First-principles data

According to r2SCAN+rVV10, the etch step F2(g) → F (on a further Si) + F (on the site's neighbour Ge and a further Ge), with the surface's Ge-Ge parted (the first reaction of F2 near the Si-Ge back bond of (*Ge)2(*GeF)SiF) on Si0.5Ge0.5(100)-(2×1), with one F on each dimer atom (at a site with one Si that starts bonded to F at 1.59, Ge at 2.38, Ge at 2.39 and Ge at 2.46 Å, 1.22 nm² cell) (remark: one random arrangement of the alloy) has a change in the cell's outward dipole (at the transition state, from the surface before the step) of -0.02 e Å, a Hirshfeld charge of the reacting Si atom (at the transition state) of 0.21 e and a change in the cell's outward dipole (with the products adsorbed, from the surface before the step) of -0.03 e Å.
At the r2SCAN+rVV10 level, the etch step (*Ge)SiH3 + H2O(g) → *GeH + SiH3(OH)(g) (H2O breaking the last Si-Ge back bond) on H-terminated Ge(111) (one H per surface Ge atom) (simulation cell of 1.25 nm²) shows a change in the cell's outward dipole (at the transition state, from the surface before the step) of 0.29 e Å, a Hirshfeld charge of the reacting Ge atom (at the transition state) of -0.07 e, a Hirshfeld charge of the reacting Si atom (at the transition state) of 0.34 e, a Hirshfeld charge of the reacting O atom (at the transition state) of -0.12 e, a Hirshfeld charge of the reacting H atom (at the transition state) of 0.13 e and a change in the cell's outward dipole (after the step, with any gaseous product gone, from the surface before the step) of -0.01 e Å.
According to r2SCAN+rVV10, the reaction Si-H* + B(OEt)3 → Si-B(OEt)2* + EtOH (ligand exchange on a hydrogen-ended surface) on Si(100)-(2×1), with one H on each dimer atom (1.18 nm² cell) has a change in the cell's outward dipole (at the transition state, from the surface before the step) of 0.70 e Å, a Hirshfeld charge of the reacting Si atom (at the transition state) of -0.08 e, a Hirshfeld charge of the reacting H atom (at the transition state) of 0.11 e, a Hirshfeld charge of the reacting B atom (at the transition state) of 0.26 e, a Hirshfeld charge of the reacting O atom (at the transition state) of -0.07 e and a change in the cell's outward dipole (after the step, with any gaseous product gone, from the surface before the step) of 0.35 e Å.
According to r2SCAN+rVV10, the etch step (*O)3SiF + Cl2(g) → (*O)2SiClF + *OCl (Cl2 breaking the Si-O back bond) on amorphous SiO2 surface with a coverage of 4.1 OH/nm² (site: Si, initial bonds: F 1.59 Å, O 1.60 Å, O 1.63 Å, O 1.63 Å, bond broken: 1.63 Å, cell area: 1.45 nm²) (remark: its electronic state is in doubt; one patch of a glass that a learned potential made; one site of one small amorphous model; the reference surface relaxed to a lower form; the surface is metastable, as it has a lower form) has a change in the cell's outward dipole (at the transition state, from the surface before the step) of 0.19 e Å.